Simulation summary

Within DFT-HSE06, a pair made of a hydrogen interstitial and an arsenic dopant on a silicon site (H$_{\mathrm{i}}$–As$_{\mathrm{Si}}$) in low quartz (SiO$_{2}$) (lowest formation energy configuration for each q) (remark: the pair may not be bound; it may have changed its form; not checked against measurements) is found to have a formation enthalpy change of the defect in charge state -2 with +2% equibiaxial strain in the (001) plane, Fermi energy at the valence-band edge of -272 meV.